Simulation summary

Ni2Si (Pnma), B trapped at a vacancy of Ni, the lowest of the inequivalent Ni sites, B next to 8 Ni, one Si atom moved from its own site to a site of Ni / r2SCAN (remark: not checked against measurements; includes the vacancy's move to another kind of site) / interstitial B–vacancy binding energy without zero-point correction (positive = attractive): 0.74 eV / Eb of interstitial B to the vacancy (with ZPE, Eb > 0 for attraction): 0.78 eV